Computed values

## Pd6AuIn intermetallic [P-6m2]
r2SCAN results
R(450 nm): 51 %
R(550 nm): 57 %
R(633 nm): 63 %
R(650 nm): 63 %

## hafnium copper silicide HfCuSi2 [P4/nmm]
r2SCAN results
R(450 nm): 50 %
R(550 nm): 51 %
R(633 nm): 55 %
R(650 nm): 56 %

## ScNi4Ga intermetallic [F-43m]
r2SCAN results
R(450 nm): 51 %
R(550 nm): 50 %
R(633 nm): 57 %
R(650 nm): 59 %

## calcium gallium germanide Ca2GaGe3 [Cm]
r2SCAN results
R(450 nm): 55 %
R(550 nm): 52 %
R(633 nm): 54 %
R(650 nm): 55 %

## Zr5Ru intermetallic [C2/m]
r2SCAN results
R(450 nm): 55 %
R(550 nm): 55 %
R(633 nm): 56 %
R(650 nm): 56 %

## Ce2NbWN6 [P21/c]
r2SCAN results
R(450 nm): 38 %
R(550 nm): 43 %
R(633 nm): 44 %
R(650 nm): 44 %

## V [Fddd]
r2SCAN results
R(450 nm): 59 %
R(550 nm): 59 %
R(633 nm): 61 %
R(650 nm): 62 %

## ScHf4N5 [I4/m]
r2SCAN results
R(450 nm): 80 %
R(550 nm): 93 %
R(633 nm): 95 %
R(650 nm): 95 %

## Rh2PtZn4 intermetallic [I4/mmm]
r2SCAN results
R(450 nm): 58 %
R(550 nm): 64 %
R(633 nm): 60 %
R(650 nm): 59 %

## Ta2CSe2 [R-3m]
r2SCAN+rVV10 results
R(450 nm): 31 %
R(550 nm): 31 %
R(633 nm): 43 %
R(650 nm): 43 %

## BaPtIn5 [P4/mmm]
r2SCAN results
R(450 nm): 61 %
R(550 nm): 67 %
R(633 nm): 72 %
R(650 nm): 72 %

## Sc3RhInAl2Ge2 [Amm2]
r2SCAN results
R(450 nm): 50 %
R(550 nm): 48 %
R(633 nm): 48 %
R(650 nm): 48 %

## CaHfBi2 intermetallic [R-3m]
r2SCAN+rVV10 results
R(450 nm): 38 %
R(550 nm): 33 %
R(633 nm): 42 %
R(650 nm): 45 %

## ordered MnGa0.5Al0.5 [P4/mmm]
r2SCAN results
R(450 nm): 45 %
R(550 nm): 46 %
R(633 nm): 50 %
R(650 nm): 51 %

## Co7Pd intermetallic [P-6m2]
r2SCAN results
R(450 nm): 69 %
R(550 nm): 69 %
R(633 nm): 68 %
R(650 nm): 67 %

## silver scandium tin selenide Ag3Sc2SnSe6 [C2/m]
r2SCAN results
R(450 nm): 37 %
R(550 nm): 34 %
R(633 nm): 30 %
R(650 nm): 30 %